ZrAu$_{2}$ in Cmmm, No. 65
functional: BEEF-vdW
energy of formation: -0.46 eV per atom

C$_{7}$H$_{5}$N (cyanobenzene) in Pc, No. 7
functional: GW (G0W0 from r²SCAN)
calculated band gap: 6.18 eV

LiSc$_{2}$BiO$_{6}$ in R3, No. 146
functional: HISS
calculated smallest direct gap: 4.785 eV
hole mass (harmonic mean over directions): 1.884 m_e

C$_{14}$H$_{4}$S$_{12}$ in P$\bar{1}$, No. 2
functional: evGW0@PBEsol
calculated smallest direct gap: 2.704 eV

Sb$_{2}$S$_{2}$Se in R$\bar{3}$m, No. 166
functional: DFT-LDA
remark: doubtful: it relaxed to a cell whose proportions differ from the given one's by over 8%
volume: 23.9 Å³ per atom

PtCu$_{3}$ in Pmm2, No. 25, -2% uniaxial strain along [010]
functional: DFT (PBEsol)
density of states within about 0.2 eV of the Fermi level: 0.338 states/eV per atom
mean Fermi velocity: 6.146 10⁵ m/s
energy relative to the unstrained cell: 3.972 meV/atom
uniaxial stress, positive in tension: -4.979 GPa

ordered Cs$_{1.5}$Rb$_{0.5}$KSb in P3m1, No. 156
functional: DFT (PBEsol)
calculated smallest direct gap: 0.422 eV

AgCuSnTe$_{3}$ in P2$_{1}$/m, No. 11
functional: SevenNet-l3i5 (machine-learned potential)
volume: 27.1 Å³ per atom

Cd$_{3}$CaO$_{4}$ in Cmmm, No. 65, on the lattice of Sr3CaO4
functional: TASK
calculated smallest direct gap: 0.991 eV

Mg$_{6}$PbO$_{8}$ in Fm$\bar{3}$m, No. 225
functional: r2SCAN meta-GGA
density: 5.023 g/cm³
mean distance to the nearest neighbour: 2.141 Å
lattice constant a: 8.600 Å
mean distance from the Pb site to its 6 nearest neighbours: 2.130 Å

ordered Hf$_{0.5}$Ti$_{0.5}$ZrNiSi$_{3}$ in Cm, No. 8
functional: SevenNet-l3i5 (machine-learned potential)
energy of formation: -0.54 eV per atom

CuHg$_{2}$GaTe$_{4}$ in I$\bar{4}$, No. 82
functional: PBEsol+D3(BJ)
calculated band gap: 0.00 eV

Au$_{2}$InGa$_{2}$ in P6$_{3}$/mmc, No. 194, +3% uniaxial strain along [0001], other dimensions held
functional: DFT (PBEsol)
calculated band gap: 0.00 eV

W3Mo3Pt2 in P-4m2, +1.2% biaxial strain in the (001) plane
functional: r2SCAN meta-GGA
volume: 15.7 Å³ per atom

NbW$_{3}$Co$_{8}$ in P$\bar{4}$m2, No. 115
functional: DFT-LDA
density of states within about 0.4 eV of the Fermi level: 1.699 states/eV per atom
largest spin moment on one atom: 0.005 μB

Ta4VW in C2/m, +0.75% shear strain between [010] and [001]
functional: r2SCAN meta-GGA
mean distance to the nearest neighbour: 2.752 Å
shortest distance from Ta to its first shell of neighbours: 2.750 Å
longest distance from Ta to its first shell of neighbours: 3.343 Å

ScGeNO2 in I212121
functional: HSE06 hybrid DFT
calculated smallest direct gap: 3.505 eV
hole mass (harmonic mean over directions): 1.217 m_e

Ti$_{2}$HfMoC$_{4}$ in C2/m, No. 12
functional: DFT (PBEsol)
elastic Debye temperature: 742.8 K

ordered Hf$_{0.5}$Zr$_{0.5}$IrCoIn in P$\bar{4}$m2, No. 115
functional: HSE06 hybrid DFT
volume: 16.6 Å³ per atom

KVSe2O8 in C2/m, on the lattice of KVS2O8
functional: rMGGAC
largest spin moment on one atom: 0.013 μB

LiAg4 in Immm
functional: r²SCAN+rVV10
volume: 16.5 Å³ per atom

KTlMnSnI$_{6}$ in R3, No. 146
functional: r2SCAN meta-GGA
energy of formation: -1.01 eV per atom

LaCoGe in P4/nmm, No. 129, spins alternating (001) planes
functional: HISS
remark: doubtful: it includes the strain energy of another functional's geometry
energy relative to the ferromagnetic start: -5.44 meV per Co atom

Cr2B in I4/mcm, +1% biaxial strain in the (001) plane
functional: r2SCAN meta-GGA
strain normal to the (001) plane: -0.759 %